DFT results

## Cd4SnSiO8 [P2/m]
DFT (PBEsol) results
remark: doubtful: the cell and its end members may not have kept one structure
mixing energy relative to Cd2SnO4 and Cd2SiO4 in the Pbam structure: 23.50 meV/atom